transition-state theory on r2SCAN+rVV10 run on a single Al adatom at a close-packed step of Al(100) (remark: this method missed its lab check on barriers) finished: rate per path of hopping on the terrace (25 °C) = 190 s⁻¹, rate per path of hopping on the terrace (100 °C) = 26000 s⁻¹, rate per path of hopping on the terrace (250 °C) = 7.1e+06 s⁻¹, rate per path of hopping on the terrace (400 °C) = 1.6e+08 s⁻¹
transition-state theory on PBEsol run on isolated Ru adatom at the B-type step of Ru(0001), triangular microfacet, with every third step-edge site occupied by Mn (remark: the same calculation in r2SCAN+rVV10 missed its lab check on barriers; a lower route may have been missed; functionals disagree on its spin; the added element's arrangement is assumed) finished: rate per path of hopping on the terrace (25 °C) = 1.0 s⁻¹, rate per path of hopping on the terrace (100 °C) = 350 s⁻¹, rate per path of hopping on the terrace (250 °C) = 260000 s⁻¹, rate per path of hopping on the terrace (400 °C) = 1e+07 s⁻¹
transition-state theory on r2SCAN+rVV10 run on a single Cu adatom at a close-packed step, with Zn in every second site of its edge, of Cu(100) (remark: this method missed its lab check on barriers; the added element's arrangement is assumed) finished: rate per path of hopping on the terrace (25 °C) = 100 s⁻¹, rate per path of hopping on the terrace (100 °C) = 13000 s⁻¹, rate per path of hopping on the terrace (250 °C) = 3.5e+06 s⁻¹, rate per path of hopping on the terrace (400 °C) = 7.7e+07 s⁻¹
transition-state theory on PBEsol with r2SCAN+rVV10's prefactor run on lone iridium adatom at a B step on Ir(111) whose edge has germanium in every second site (remark: the same calculation in r2SCAN+rVV10 missed its lab check on barriers; the adatom is metastable, as it's lower once it enters or rearranges the surface; the added element's arrangement is assumed) finished: rate per path of hopping on the terrace (25 °C) = 2.9e+06 s⁻¹, rate per path of hopping on the terrace (100 °C) = 4.4e+07 s⁻¹, rate per path of hopping on the terrace (250 °C) = 1e+09 s⁻¹, rate per path of hopping on the terrace (400 °C) = 5.6e+09 s⁻¹
transition-state theory on r2SCAN+rVV10 run on single Ta adatom at a close-packed step of Mo(110) (remark: this method missed its lab check on barriers; the slab's magnetism may be an artefact) finished: rate per path of hopping on the terrace (25 °C) = 640 s⁻¹, rate per path of hopping on the terrace (100 °C) = 48000 s⁻¹, rate per path of hopping on the terrace (250 °C) = 6.6e+06 s⁻¹, rate per path of hopping on the terrace (400 °C) = 1e+08 s⁻¹
transition-state theory on RPBE with PBEsol's prefactor run on a single Ru adatom at a B step (with a triangular microfacet) of Rh(111) (remark: the same calculation in r2SCAN+rVV10 missed its lab check on barriers; the adatom is metastable, as it's lower once it enters or rearranges the surface; functionals disagree on its spin) finished: rate per path of hopping on the terrace (25 °C) = 1.1e+09 s⁻¹, rate per path of hopping on the terrace (100 °C) = 5.3e+09 s⁻¹, rate per path of hopping on the terrace (250 °C) = 3.1e+10 s⁻¹, rate per path of hopping on the terrace (400 °C) = 8.4e+10 s⁻¹
transition-state theory on r2SCAN+rVV10 with RPBE's prefactor run on single Ru adatom at a B step (with a triangular microfacet) of fcc Co(111) (remark: this method missed its lab check on barriers; only a scale, as the barrier is under 3 kT) finished: rate per path of hopping on the terrace (25 °C) = 2.1e+11 s⁻¹, rate per path of hopping on the terrace (100 °C) = 3.3e+11 s⁻¹, rate per path of hopping on the terrace (250 °C) = 5.6e+11 s⁻¹, rate per path of hopping on the terrace (400 °C) = 7.4e+11 s⁻¹
transition-state theory on RPBE with PBEsol's prefactor run on single Cu atom adsorbed at the B step edge (triangular microfacet) of Pt(111) (remark: the same calculation in r2SCAN+rVV10 missed its lab check on barriers; the program warned about an electronic state) finished: rate per path of hopping on the terrace (25 °C) = 6.3e+09 s⁻¹, rate per path of hopping on the terrace (100 °C) = 2.1e+10 s⁻¹, rate per path of hopping on the terrace (250 °C) = 8.2e+10 s⁻¹
transition-state theory on r2SCAN+rVV10 run on a single Rh adatom at a close-packed step of W(110) (remark: this method missed its lab check on barriers; the slab's magnetism may be an artefact) finished: rate per path of hopping on the terrace (25 °C) = 0.011 s⁻¹, rate per path of hopping on the terrace (100 °C) = 7.6 s⁻¹, rate per path of hopping on the terrace (250 °C) = 13000 s⁻¹, rate per path of hopping on the terrace (400 °C) = 840000 s⁻¹
transition-state theory on r2SCAN+rVV10 with PBEsol's prefactor run on single Ir adatom at a close-packed step of Ta(110) (remark: this method missed its lab check on barriers; the program warned about an electronic state; the slab's magnetism may be an artefact) finished: rate per path of hopping on the terrace (25 °C) = 0.054 s⁻¹, rate per path of hopping on the terrace (100 °C) = 26 s⁻¹, rate per path of hopping on the terrace (250 °C) = 30000 s⁻¹, rate per path of hopping on the terrace (400 °C) = 1.5e+06 s⁻¹
transition-state theory on RPBE with r2SCAN+rVV10's prefactor run on lone Au adatom at a B-type step edge on the Au(111) surface (remark: the same calculation in r2SCAN+rVV10 missed its lab check on barriers) finished: rate per path of hopping on the terrace (25 °C) = 3.1e+10 s⁻¹, rate per path of hopping on the terrace (100 °C) = 6.6e+10 s⁻¹